Sr3Ru4Sn4 (I-42m), neutral Sr interstitial, 33-atom cell, from the pure elements
functional: DFT-r2SCAN
E_f: 2.53 eV

Sc4BiSb2 (I-42d, no. 122), neutral missing antimony atom, 28-atom supercell, referenced to the pure elements
functional: DFT (LDA)
remark: doubtful: it includes the strain energy of another functional's geometry
E_f: 4.06 eV